formula, system, method, "shortest Pd–Si bond length, q = +2 [angstrom]", "Pd off-site displacement, q = +2 [angstrom]", "shortest Pd–Si bond length, q = +1 [angstrom]", "Pd off-site displacement, q = +1 [angstrom]"
Si (silicon), substitutional Pd atom, r2SCAN meta-GGA, 2.41, 0.07, 2.37, 0.08